Simulation summary

La4GeSi3 (space group #25), ε_biax = +1.5% in the (001) plane by MGGAC → D(E) averaged from about 0.2 eV below to about 0.2 eV above E_F 0.816 states/eV per atom
Cd3Zn3S2Se4 (space group #156) by TASK → calculated energy band gap 2.39 eV
AlPO4 (space group #181), ε_biax = -2% in the (0001) plane by r2SCAN → lattice constant a 5.012 Å, cell length c 11.54 Å, density ρ 2.420 g/cc, average nearest-neighbor distance 1.551 Å, shortest Al nearest-neighbour distance 1.723 Å, distance from aluminum to the furthest atom in its first coordination sphere 1.723 Å; vs observed: unstrained AlPO4 (high-quartz, P6422): a = 5.029, c = 11.05 Å (high-temperature form); unstrained AlPO4 (phase not stated): density 2618 kg/m³ (single crystal)
Pt2FeCo (space group Imm2) by SOGGA → D(E) averaged from about 0.2 eV below to about 0.2 eV above E_F 0.999 states/eV per atom, Fermi velocity averaged over the Fermi surface 2.612 10⁵ m/s, electron spin polarization in an energy window around E_F -63.64 %, highest spin moment of any atom 2.917 μ_B
Hf6ZnBi2 (space group P-62m) by r2SCAN+SOC → V/N 21.8 Å3/atom
VNb2Cr2N5 (space group #44) by HSE06 → calculated energy band gap 0.00 eV
SmNiRuGe2 (space group #119) by HSE06 → calculated energy band gap 0.00 eV
Hf3W (space group #71), using the Ta3W cell parameters by WC → calculated energy band gap 0.00 eV
Sc2Pd2Sn (space group P4/mbm) by r2SCAN → calculated energy band gap 0.00 eV
8H-ZnS (space group P63mc) by LDA → average electron effective mass 0.16 m_0; vs observed: ZnS (hexagonal (C6v)): electron mass 0.28 m_e (single crystal)
Ca2CdH6 (space group #139) by PBEsol → calculated energy band gap 0.00 eV
KHgCl3 (space group #221) by HSE12s → v_L (polycrystal) 3.504 km s⁻¹, shear sound speed (polycrystalline) 1.655 km s⁻¹, Debye temperature from elastic constants 179.9 K
Y2Co6Al3B (space group #187), under uniaxial strain of -1% in the [0001] direction by r2SCAN → D(E) averaged from about 0.4 eV below to about 0.4 eV above E_F 0.678 states/eV per atom, highest spin moment of any atom 0.829 μ_B
Zr3TiC2In2 (space group #156) by PET-MAD-S 1.6 (machine-learned potential) → ΔH_f -0.82 eV/atom
Pb3Sn2ZnS6 (space group #12) by r2SCAN → Hill shear modulus 17.28 GPa, Hill-averaged Young's modulus 44.70 GPa, Poisson's ratio (Voigt–Reuss–Hill average) 0.294, v_L (polycrystal) 3.076 km s⁻¹, shear sound speed (polycrystalline) 1.663 km s⁻¹
Pb2NiWO6 (space group #12) by CHGNet 0.3.0 (machine-learned potential) → V/N 13.1 Å3/atom